Computed values

1. Fe₆PdPt₅ [Immm, orthorhombic]: r²SCAN EFG Vzz (Pd) 4.69 ×10²¹ V/m², quadrupole asymmetry parameter for palladium 0.12, unsigned quadrupole coupling constant (QCC) of Pd 74.9 MHz, maximum palladium nuclear quadrupole resonance (NQR) frequency 22.4 MHz